Task: estimate the DFT (PBEsol) result for a La dopant on a Zn site in IGZO in R3m, rhombohedral (ordered model, q = +1) (remark: its small supercell probably lowers the symmetry).
Answer: distance between La and its nearest O neighbour 2.20 Å, radial force constant of the shortest La–O pair 9.1 eV/Å², 2nd shortest La-O interatomic distance around La 2.24 Å, radial La–O force constant kr (2nd closest neighbouring O atom) 8.2 eV/Å², 3rd to 4th shortest La–O interatomic distance 2.26 Å and La–O stretching force constant for the 3rd to 4th nearest O atoms 7.7 eV/Å²

Task: estimate the PBEsol + Landauer transport result for the Σ13 (431)[-111] symmetric tilt grain boundary in bcc Nb (remark: the same calculation in r2SCAN missed its lab check).
Answer: areal resistance 0.537 fΩ m², average electron reflection coefficient 50.4 % and Landauer–Büttiker conductance per unit area 0.9390 ×10¹⁵ S/m²

Task: estimate the r²SCAN+rVV10 on rev-vdW-DF2 geometries result for an ordered monolayer of the phosphonic acid C8H19O3P (R-PO(OH)2 → RPO3H* + H*, R = octyl, H* on a surface anion) on bare rutile TiO2(110) (packing density 2.61 molecules/nm², 1 per supercell) (remark: this kind of calculation missed its lab check; sensitive to the slab's thickness; such changes were mostly too negative).
Answer: work function shift ΔΦ on coating (vacuum-level step, excluding band bending) -1.19 eV

Task: estimate the r²SCAN+rVV10//rev-vdW-DF2 result for dissociation of adsorbed CH3N(CH2)CH3 into CH3N(CH)CH3* and H* on Al-terminated Al3Ti(110) (remark: the same calculation in rev-vdW-DF2 missed its lab check).
Answer: activation energy from the adsorbed reactant 1.02 eV

Q: What does B2GP-PLYP-D3(BJ)//ωB97X-D3(BJ) give for the gas-phase ion-pair formation e⁻ + 1-C4H8 → CH3CH2CHCH⁺ (rearranged) + H⁻ + e⁻ (parent molecule: 1-butene) (remark: not checked against measurements)?
A: The thermochemical reaction threshold ΔE(0 K) is 11.27 eV.

Task: estimate the rev-vdW-DF2 result for a vdW heterojunction of 1L SnS2 on 1L HfS2 with antiparallel AbC-AcB stacking order (stacking listed bottom to top, anions in uppercase, layers strained to a common in-plane lattice constant) (remark: not checked against measurements).
Answer: VB edge position relative to E_vac on the upper side -6.581 eV and E_CBM − E_vac (top side) -5.428 eV

Q: What does PBE0-D3(BJ)//ωB97X-D3(BJ) give for the gas-phase dissociative electron attachment e⁻ + TeH(SiMe3) → TeH⁻ + SiMe3 (remark: not checked against measurements)?
A: The thermochemical reaction threshold ΔE(0 K) is 0.91 eV.

Task: estimate the a collision-limit estimate on CCSD(T)//PBE0-D3(BJ) result for the gas-phase reaction PdI2 → PdI + I (remark: not checked against measurements).
Answer: log10 of an upper bound on the high-pressure rate constant in s⁻¹ at 200 °C -4.4, log10 of an upper bound on the high-pressure rate constant in s⁻¹ at 300 °C -0.8 and log10 of an upper bound on the high-pressure rate constant in s⁻¹ at 400 °C 1.6